Computed values

Formula & Functional & Remark & Result \\
\hline
non-crystalline 86.5SiO2-8.1B2O3-5.4GeO2 (mol%) & r²SCAN & a learned potential made the glass & static dielectric constant 3.80 \\
non-crystalline 51.7Ta2O5-33.3HfO2-15Y2O3 (mol%) & r²SCAN & a learned potential made the glass & static dielectric constant 19.8 \\
non-crystalline 28.2La2O3-35.9HfO2-35.9SrO (mol%) & r2SCAN with HSE06's shift & a learned potential made the glass & computed optical gap E_opt from Tauc extrapolation 5.07 eV; RI at 633 nm 1.994 \\
non-crystalline Si0.92Zr0.08ON0.667 & r2SCAN+rVV10 & a learned potential made the glass & density 2.889 g cm⁻³; elastic modulus (E) 136 GPa; mean cation coordination number 4.11; mean bond distance 1.726 angstrom; formation energy per atom (E_form) -2.14 eV/atom \\
non-crystalline 66SnO2-22.7SiO2-8.2ZnO-3.1In2O3 (mol%) & r2SCAN+rVV10 & a learned potential made the glass & density 5.585 g cm⁻³; elastic modulus (E) 107 GPa; mean cation coordination number 5.33; mean bond distance 1.996 angstrom; formation energy per atom (E_form) -1.97 eV/atom \\
non-crystalline Ge31Sb19Se44Te6 & r2SCAN with HSE06's shift & a learned potential made the glass; this method failed a lab check: Tauc gap, between like materials & computed optical gap E_opt from Tauc extrapolation 0.825 eV \\
non-crystalline Ge25As15Te60 & r²SCAN & a learned potential made the glass & static dielectric constant 22.5 \\
non-crystalline 57SnO2-29SiO2-14WO3 (mol%) & r2SCAN+rVV10 & a learned potential made the glass & density 5.111 g cm⁻³; elastic modulus (E) 81.3 GPa; mean cation coordination number 5.03; mean bond distance 1.924 angstrom; formation energy per atom (E_form) -2.11 eV/atom \\